Computed values

At the LDA level, CsBi2 (space group Fd-3m) (remark: doubtful: the k-mesh, or the interpolation on it, may be too coarse) shows an average DOS within approximately ±0.2 eV of the Fermi level of 0.338 states/eV per atom.
According to PBEsol, MnZn (space group P4/mmm) (on the lattice of MnAl) has an average DOS within approximately ±0.2 eV of the Fermi level of 0.698 states/eV per atom, a mean Fermi velocity ⟨v_F⟩ of 3.703 10⁵ m/s, a DOS spin polarization near E_F of -44.28 %, an isotropic shear modulus μ (Hill approximation) of 52.11 GPa, a Hill Young's modulus E_H of 136.1 GPa and a second-order elastic constant C11 of 177.0 GPa.
At the LDA level, Ti2Ru4Ni2B (space group I4/mmm) shows an average DOS within approximately ±0.2 eV of the Fermi level of 0.564 states/eV per atom.
According to PBEsol, Ti3Cu4SiGe (space group P-6) has an average DOS within approximately ±0.2 eV of the Fermi level of 0.479 states/eV per atom.